With rev-vdW-DF2, we obtain for B<sub>3</sub>N<sub>2</sub>P [#119] a calculated band gap of 1.46 eV.
Calculations on Cd<sub>2</sub>Cs<sub>2</sub>Po<sub>2</sub>S(010) [#12] (7.1-Å-thick slab) with HSE06 hybrid DFT yield a calculated band gap of 2.09 eV.
With HSE06 hybrid DFT, we obtain for the (10-10) surface of Na3Ba3PBi2 [P-62m] (7.2 Å film) a calculated band gap of 0.45 eV.
With r²SCAN+SOC, we obtain for Ag<sub>2</sub>BaZn<sub>2</sub>(100) [#139] (4.7-Å-thick slab) a calculated band gap of 0.00 eV.
With r2SCAN meta-GGA, we obtain for a (10-10) film of Cu5Al (about 8 Å thick ({11-20} on the underlying hexagonal axes), with Co for the outermost Cu) a calculated band gap of 0.00 eV.
Calculations on Hg<sub>2</sub>U [#191] with WC yield a calculated band gap of 0.00 eV.
Calculations on AgAlO<sub>2</sub>(110) [#122] (5.2-Å-thick slab) with HISS yield a calculated band gap of 3.63 eV. In experiments on bulk AgAlO2 (β, cristobalite type), the band gap is 2.95 eV.
With HSE06 hybrid DFT, we obtain for LaPdPt<sub>2</sub>Si<sub>2</sub>(11-20) [#164] (10.5-Å-thick slab) a calculated band gap of 0.00 eV.
With HSE06 hybrid DFT, we obtain for GeSiTi<sub>4</sub>(101) [#124] (3.9-Å-thick slab) a calculated band gap of 0.00 eV.
With r2SCAN meta-GGA, we obtain for a (100) film of CCaFe (slab thickness of about 12 Å, indexed in the ordered cell, Ca atoms nearest the surface replaced with Sr) a calculated band gap of 0.00 eV.
With r2SCAN meta-GGA, we obtain for MgZn<sub>2</sub>Zr(110) [#123] (8.7-Å-thick slab) a calculated band gap of 0.00 eV.
Calculations on InPdZr<sub>6</sub>(100) [#139] (6.6-Å-thick slab) with DFT (PBEsol) yield a calculated band gap of 0.00 eV.